Calculated properties

We ran HSE06 on La8P4S3 (C2/m) and found that its calculated VBM–CBM gap is 0.00 eV.
We ran HSE06 on CaTlAsCl₆ (P312, No. 149) and found that its calculated VBM–CBM gap is 3.69 eV.
We ran HSE06 on Er₂TbSmN₄ (P2/m, No. 10) (remark: 4f levels left out) and found that its calculated VBM–CBM gap is 0.79 eV.
When PtNi (Cmm2, No. 35) is calculated with HSE06, the calculated VBM–CBM gap is 0.00 eV. Experimentally, Pt0.5Ni0.5 (alloy, disordered fcc, Fm-3m) has a band gap of 0 eV (a metal, no gap).
When AgS₂ (C2/m, No. 12) is calculated with HSE06, the calculated VBM–CBM gap is 0.27 eV.
We ran HSE06 on Bi₂ZnCs₄ (C222₁, No. 20) and found that its calculated VBM–CBM gap is 0.93 eV.
When UCeBa₂O₆ (I4/m, No. 87) is calculated with HSE06, the calculated VBM–CBM gap is 2.69 eV.
When Laves phase U2Fe3Ge (P63/mmc) is calculated with r2SCAN, the calculated VBM–CBM gap is 0.00 eV.